Computed values

Calculations on ScWTcOs (No. 216) with r2SCAN meta-GGA yield a ħω_p (intraband, unscreened) of 3.26 eV, a lowest plasmon excitation energy of 15.87 eV, a solar absorptivity of the opaque material of 42 %, a visible light transmittance of a 10 nm film of 9 % and an average imaginary part of the interband relative permittivity (800–2500 nm) of 30.
With r2SCAN meta-GGA, we obtain for Ca₂Au₃ (No. 63) a ħω_p (intraband, unscreened) of 4.49 eV, a minimum Drude plasma frequency over polarization directions of 4.10 eV, a lowest plasmon excitation energy of 8.42 eV, a −ε′/ε″ (633 nm) of 0.65, a solar absorptivity of the opaque material of 42 % and a visible light transmittance of a 10 nm film of 46 %.
Calculations on La₂In₃Sn₃ (No. 47) with r2SCAN meta-GGA yield a ħω_p (intraband, unscreened) of 5.59 eV, a minimum Drude plasma frequency over polarization directions of 5.38 eV, a lowest plasmon excitation energy of 12.58 eV, a −ε′/ε″ (633 nm) of 0.83, a solar absorptivity of the opaque material of 26 % and a visible light transmittance of a 10 nm film of 23 %.
Calculations on ScIr₂Al (No. 123) with r2SCAN meta-GGA yield a ħω_p (intraband, unscreened) of 2.45 eV, a minimum Drude plasma frequency over polarization directions of 1.38 eV, a lowest plasmon excitation energy of 16.58 eV, a solar absorptivity of the opaque material of 45 %, a visible light transmittance of a 10 nm film of 27 % and a spectral width of the indefinite-permittivity range of 0.32 eV.
Calculations on Ba₂CuSi (No. 38) with r2SCAN meta-GGA yield a ħω_p (intraband, unscreened) of 3.04 eV, a minimum Drude plasma frequency over polarization directions of 1.73 eV, a lowest plasmon excitation energy of 8.79 eV, a solar absorptivity of the opaque material of 55 %, a visible light transmittance of a 10 nm film of 31 % and a spectral width of the indefinite-permittivity range of 0.00 eV.
Calculations on ScMg₂Zr₂ (No. 139) with r2SCAN meta-GGA yield a ħω_p (intraband, unscreened) of 3.14 eV, a minimum Drude plasma frequency over polarization directions of 1.58 eV, a lowest plasmon excitation energy of 14.06 eV, a −ε′/ε″ (633 nm) of 0.18, a solar absorptivity of the opaque material of 39 % and a visible light transmittance of a 10 nm film of 21 %.
Calculations on Hf2GeP (P63/mmc) with r2SCAN meta-GGA yield a ħω_p (intraband, unscreened) of 3.82 eV, a minimum Drude plasma frequency over polarization directions of 2.70 eV, a lowest plasmon excitation energy of 18.77 eV, a solar absorptivity of the opaque material of 50 %, a visible light transmittance of a 10 nm film of 19 % and a spectral width of the indefinite-permittivity range of 0.00 eV.
Calculations on Nb₂CSb₂ (No. 166) with r2SCAN+rVV10 yield a ħω_p (intraband, unscreened) of 4.88 eV, a minimum Drude plasma frequency over polarization directions of 1.28 eV, a lowest plasmon excitation energy of 17.81 eV, a solar absorptivity of the opaque material of 42 %, a visible light transmittance of a 10 nm film of 20 % and a spectral width of the indefinite-permittivity range of 0.25 eV.
Calculations on Sr₂PdSn₂ (No. 12) with r2SCAN meta-GGA yield a ħω_p (intraband, unscreened) of 2.99 eV, a minimum Drude plasma frequency over polarization directions of 2.23 eV, a lowest plasmon excitation energy of 11.48 eV, a solar absorptivity of the opaque material of 52 %, a visible light transmittance of a 10 nm film of 30 % and a spectral width of the indefinite-permittivity range of 0.00 eV.
With r2SCAN meta-GGA, we obtain for Sc₄Si₂N (No. 139) a ħω_p (intraband, unscreened) of 2.38 eV, a lowest plasmon excitation energy of 15.19 eV, a solar absorptivity of the opaque material of 54 %, a visible light transmittance of a 10 nm film of 30 %, a spectral width of the indefinite-permittivity range of 0.00 eV and an average imaginary part of the interband relative permittivity (800–2500 nm) of 18.
Calculations on CaPd₆Bi₆ (No. 71) with r2SCAN meta-GGA yield a ħω_p (intraband, unscreened) of 4.06 eV, a minimum Drude plasma frequency over polarization directions of 3.71 eV, a lowest plasmon excitation energy of 13.98 eV, a −ε′/ε″ (633 nm) of 0.36, a solar absorptivity of the opaque material of 36 % and a visible light transmittance of a 10 nm film of 22 %.
Calculations on Zr₂TiRu₅B₂ (No. 127) with r2SCAN meta-GGA yield a ħω_p (intraband, unscreened) of 3.39 eV, a minimum Drude plasma frequency over polarization directions of 3.29 eV, a lowest plasmon excitation energy of 22.43 eV, a solar absorptivity of the opaque material of 46 %, a visible light transmittance of a 10 nm film of 15 % and a spectral width of the indefinite-permittivity range of 0.00 eV.
Calculations on Ni₂RhPt (No. 123) with r2SCAN meta-GGA yield a ħω_p (intraband, unscreened) of 6.80 eV, a minimum Drude plasma frequency over polarization directions of 6.00 eV, a lowest plasmon excitation energy of 23.04 eV, a −ε′/ε″ (633 nm) of 0.70, a solar absorptivity of the opaque material of 25 % and a visible light transmittance of a 10 nm film of 16 %.
With r2SCAN meta-GGA, we obtain for HfRe2 (P63/mmc) a ħω_p (intraband, unscreened) of 4.23 eV, a minimum Drude plasma frequency over polarization directions of 4.08 eV, a −ε′/ε″ (633 nm) of 0.04, a solar absorptivity of the opaque material of 38 %, a visible light transmittance of a 10 nm film of 14 % and a spectral width of the indefinite-permittivity range of 0.00 eV.
Calculations on ScZn₁₁Ga (No. 12) with r2SCAN meta-GGA yield a ħω_p (intraband, unscreened) of 5.65 eV, a minimum Drude plasma frequency over polarization directions of 5.08 eV, a lowest plasmon excitation energy of 12.80 eV, a −ε′/ε″ (633 nm) of 0.00, a solar absorptivity of the opaque material of 32 % and a visible light transmittance of a 10 nm film of 9 %.
Calculations on Sr₃Pd₈Zn (No. 160) with r2SCAN meta-GGA yield a ħω_p (intraband, unscreened) of 3.14 eV, a minimum Drude plasma frequency over polarization directions of 2.88 eV, a lowest plasmon excitation energy of 9.07 eV, a −ε′/ε″ (633 nm) of 0.37, a solar absorptivity of the opaque material of 42 % and a visible light transmittance of a 10 nm film of 30 %.
Calculations on Zr3VFe4 (P4/mmm) with r2SCAN meta-GGA yield a ħω_p (intraband, unscreened) of 4.81 eV, a minimum Drude plasma frequency over polarization directions of 4.15 eV, a lowest plasmon excitation energy of 17.15 eV, a solar absorptivity of the opaque material of 42 %, a visible light transmittance of a 10 nm film of 23 % and a spectral width of the indefinite-permittivity range of 0.00 eV.
Calculations on MgTa₄Ru₅ (No. 123) with r2SCAN meta-GGA yield a ħω_p (intraband, unscreened) of 3.79 eV, a minimum Drude plasma frequency over polarization directions of 1.22 eV, a lowest plasmon excitation energy of 16.65 eV, a solar absorptivity of the opaque material of 45 %, a visible light transmittance of a 10 nm film of 17 % and a spectral width of the indefinite-permittivity range of 0.22 eV.
With r2SCAN meta-GGA, we obtain for La₃NiAu₃ (No. 44) a ħω_p (intraband, unscreened) of 3.52 eV, a minimum Drude plasma frequency over polarization directions of 2.92 eV, a lowest plasmon excitation energy of 11.47 eV, a −ε′/ε″ (633 nm) of 0.37, a solar absorptivity of the opaque material of 39 % and a visible light transmittance of a 10 nm film of 32 %.
Calculations on Sr₃AgAu₂ (No. 65) with r2SCAN meta-GGA yield a ħω_p (intraband, unscreened) of 5.59 eV, a minimum Drude plasma frequency over polarization directions of 5.45 eV, a lowest plasmon excitation energy of 9.63 eV, a −ε′/ε″ (633 nm) of 0.18, a solar absorptivity of the opaque material of 39 % and a visible light transmittance of a 10 nm film of 49 %.
Calculations on Sr4Ir2Zn3 (C2/m) with r2SCAN meta-GGA yield a ħω_p (intraband, unscreened) of 2.73 eV, a minimum Drude plasma frequency over polarization directions of 2.21 eV, a lowest plasmon excitation energy of 8.16 eV, a −ε′/ε″ (633 nm) of 0.23, a solar absorptivity of the opaque material of 46 % and a visible light transmittance of a 10 nm film of 42 %.
With r2SCAN meta-GGA, we obtain for Mg₃Ir₄Al₇ (No. 12) a ħω_p (intraband, unscreened) of 3.75 eV, a minimum Drude plasma frequency over polarization directions of 2.29 eV, a lowest plasmon excitation energy of 17.58 eV, a −ε′/ε″ (633 nm) of 0.10, a solar absorptivity of the opaque material of 45 % and a visible light transmittance of a 10 nm film of 38 %.
With r2SCAN meta-GGA, we obtain for Y2RhPd (P4/mmm) a ħω_p (intraband, unscreened) of 5.56 eV, a minimum Drude plasma frequency over polarization directions of 5.10 eV, a lowest plasmon excitation energy of 11.20 eV, a −ε′/ε″ (633 nm) of 0.57, a solar absorptivity of the opaque material of 39 % and a visible light transmittance of a 10 nm film of 45 %.
With r2SCAN meta-GGA, we obtain for Hf3InCN (P-3m1) a ħω_p (intraband, unscreened) of 2.99 eV, a minimum Drude plasma frequency over polarization directions of 1.47 eV, a lowest plasmon excitation energy of 15.52 eV, a solar absorptivity of the opaque material of 45 %, a visible light transmittance of a 10 nm film of 24 % and a spectral width of the indefinite-permittivity range of 0.00 eV.
Calculations on Ti₂GaC (No. 166) with r2SCAN meta-GGA yield a ħω_p (intraband, unscreened) of 4.02 eV, a minimum Drude plasma frequency over polarization directions of 2.51 eV, a lowest plasmon excitation energy of 16.75 eV, a solar absorptivity of the opaque material of 47 %, a visible light transmittance of a 10 nm film of 22 % and a spectral width of the indefinite-permittivity range of 0.00 eV.
With r2SCAN meta-GGA, we obtain for CaRhSn (Pnma) a ħω_p (intraband, unscreened) of 4.00 eV, a minimum Drude plasma frequency over polarization directions of 3.18 eV, a lowest plasmon excitation energy of 12.55 eV, a −ε′/ε″ (633 nm) of 0.59, a solar absorptivity of the opaque material of 39 % and a visible light transmittance of a 10 nm film of 43 %.
Calculations on CaBi₂Sb (No. 123) with r2SCAN+rVV10 yield a ħω_p (intraband, unscreened) of 7.09 eV, a minimum Drude plasma frequency over polarization directions of 6.87 eV, a lowest plasmon excitation energy of 13.94 eV, a −ε′/ε″ (633 nm) of 1.3, a solar absorptivity of the opaque material of 22 % and a visible light transmittance of a 10 nm film of 22 %.
With r2SCAN meta-GGA, we obtain for Ca2PtGe2 (P4/mbm) a ħω_p (intraband, unscreened) of 3.22 eV, a minimum Drude plasma frequency over polarization directions of 2.03 eV, a lowest plasmon excitation energy of 14.66 eV, a solar absorptivity of the opaque material of 55 %, a visible light transmittance of a 10 nm film of 30 % and a spectral width of the indefinite-permittivity range of 0.00 eV.
Calculations on Ba6Ag5In (Immm) with r2SCAN meta-GGA yield a ħω_p (intraband, unscreened) of 2.94 eV, a minimum Drude plasma frequency over polarization directions of 2.67 eV, a lowest plasmon excitation energy of 6.60 eV, a solar absorptivity of the opaque material of 47 %, a visible light transmittance of a 10 nm film of 46 % and a spectral width of the indefinite-permittivity range of 0.00 eV.
Calculations on La₂PtAg (No. 11) with r2SCAN meta-GGA yield a ħω_p (intraband, unscreened) of 3.92 eV, a minimum Drude plasma frequency over polarization directions of 3.51 eV, a lowest plasmon excitation energy of 11.72 eV, a −ε′/ε″ (633 nm) of 0.42, a solar absorptivity of the opaque material of 42 % and a visible light transmittance of a 10 nm film of 41 %.
With r2SCAN meta-GGA, we obtain for Sc8GeSe4S3 (R-3m) a ħω_p (intraband, unscreened) of 3.71 eV, a minimum Drude plasma frequency over polarization directions of 2.88 eV, a lowest plasmon excitation energy of 18.63 eV, a solar absorptivity of the opaque material of 51 %, a visible light transmittance of a 10 nm film of 54 % and a spectral width of the indefinite-permittivity range of 0.14 eV.
With r2SCAN meta-GGA, we obtain for Y2RuIr (P4/mmm) a ħω_p (intraband, unscreened) of 5.79 eV, a minimum Drude plasma frequency over polarization directions of 5.73 eV, a lowest plasmon excitation energy of 11.53 eV, a −ε′/ε″ (633 nm) of 0.38, a solar absorptivity of the opaque material of 38 % and a visible light transmittance of a 10 nm film of 40 %.